In the lab, undoped Sr3Ti2O7 (layered perovskite, I4/mmm) shows a band gap of 3.2 eV. When a substitutional rhenium impurity at the strontium site (Re(Sr)) (9-fold site) in n = 2 Ruddlesden–Popper Sr₃Ti₂O₇ (1-in-12 replacement) is calculated with hybrid DFT (HSE06), the calculated maximum bandgap in the neighbourhood of the Fermi energy is 1.796 eV, the calculated ε(lowest unoccupied) − ε(highest occupied) is 0.891 eV and the total spin magnetic moment of the cell is 1 μ_B.